SnGeSTe in Pm (+1% biaxial strain in the (100) plane, other dimensions held) was studied in rev-vdW-DF2, where its energy relative to the unstrained cell equals 1.528 meV/atom and its mean in-plane stress, positive in tension equals 0.808 GPa.

strontium peroxide (SrO2) in Immm (uniaxial strain ∥ [100]: +2%, transverse dimensions constant) was studied in MACE-MPA-0+D3(BJ) (machine-learned potential), where its energy relative to the unstrained cell equals 2.476 meV/atom and its uniaxial stress, positive in tension equals 2.499 GPa.

Within PET-OMAD-S (machine-learned potential), Y3Ru2Au in P4/mmm (+3% uniaxial strain along [100], other dimensions held) is found to have an energy relative to the unstrained cell of 9.395 meV/atom and a uniaxial stress, positive in tension of 4.908 GPa.

AlSiP in P3m1 (-1.5% uniaxial strain along [0001]) was studied in LDA, where its energy relative to the unstrained cell equals 2.314 meV/atom and its uniaxial stress, positive in tension equals -2.469 GPa.

Within LDA, Au2In2BiSb in P-4m2 ((001) in-plane biaxial strain of +3%) (remark: doubtful) is found to have an energy relative to the unstrained cell of 14.04 meV/atom.

Within GFN1-xTB (tight binding), cubic gallium nitride ([110], [001] shear strain component = +3.6%) is found to have an energy relative to the unstrained cell of 3.641 meV/atom and a shear stress of 2.503 GPa.

potassium phosphide (K3P) in P6_3/mmc ((0001) in-plane biaxial strain of +1.2%) was studied in PET-OMat-S (machine-learned potential), where its energy relative to the unstrained cell equals 1.094 meV/atom and its mean in-plane stress, positive in tension equals 0.393 GPa.

Within LDA, Sn2O3 in C2/m (-1% biaxial strain in the (001) plane) is found to have an energy relative to the unstrained cell of 1.357 meV/atom and a mean in-plane stress, positive in tension of -1.502 GPa.